Formula  System  Functional  Remark  Quadrupole coupling C_Q of ¹¹⁵In [MHz]
a-InGaZnO4  In atom (bonded to 6 O at 2.12 to 2.21 Å), quenched, defect-free, sample ID 8  LAK on r²SCAN geometries  such values missed their lab check, which had only other elements; a learned potential made the glass  124